Computed values

Within LDA, NaPt<sub>2</sub>Si<sub>2</sub> in #139 is found to have a shear modulus of 20 GPa and a Young's modulus of 56 GPa.